Simulation summary

wurtzite CoO(0001) with 5.7 bridging OH per nm² (a model of cobalt's native oxide), carrying the product of Ru(dmbd)(CO)3 → Ru(dmbd)(CO)2* + CO, reaction Ru(dmbd)(CO)2* + H2 → Ru(dmbd)(CO)2(H2) (which leaves the surface), 10 Pa gas pressure, 1.40 nm² cell | transition-state theory on rev-vdW-DF2//r²SCAN+rVV10 (remark: not checked against measurements; its electronic state is in doubt; other bonds change too; this method nearly closes the oxide's gap) | lg(r_net / s⁻¹) per site, competing pathways excluded, T = 150 °C -8.8 | lg(r_net / s⁻¹) per site, competing pathways excluded, T = 250 °C -6.5 | lg(r_net / s⁻¹) per site, competing pathways excluded, T = 350 °C -4.9 | lg(r_net / s⁻¹) per site, competing pathways excluded, T = 450 °C -3.7